Simulation summary

* orthorhombic AlSmO$_{3}$: r²SCAN mean on-site interatomic force constant (IFC) for Sm 226 N/m, mean on-site interatomic force constant (IFC) for Al 328 N/m, mean on-site interatomic force constant (IFC) for O 226 N/m